First-principles data

Compound, Space group, Case, Theory, Result
rock-salt zirconium mononitride, #225, -, DFT-PBE, density of states within about 0.2 eV of the Fermi level 0.339 states/eV per atom; mean Fermi velocity 10.01 10⁵ m/s
Nb₂TiCN₂, #44, +2.25% uniaxial strain parallel to [001], LAK, density of states within about 0.2 eV of the Fermi level 0.317 states/eV per atom